Calculated properties

[r2SCAN] oxygen vacancy complexed with hydrogen in the vicinity of the interface of amorphous Al2O3 with bixbyite-type In2O3(001), 1.2 Å into the amorphous Al2O3 from interface 1 (remark: one site in one model; one charge is only metastable; the passivant doesn't stay bonded at the defect; includes a wider rearrangement of the stack; its depth differs with its charge; the same calculation in HSE06 missed its lab check): transition level above valence band of bixbyite In2O3 (+3/+1) = 2.18 eV